{"compound": "dehydroxylated α-quartz SiO₂(0001) with a siloxane-bridge termination", "system": "band of the antisymmetric C-H stretch of CH3 bonded to Si (6 modes per cell) at the reacting site after the step SiMe3(NMe2) → SiMe3* + NMe2*, 1.4 nm² cell", "method": "rev-vdW-DF2", "remark": "the product may have lower forms", "average interatomic distance in the bonds that stretch [Å]": 1.102}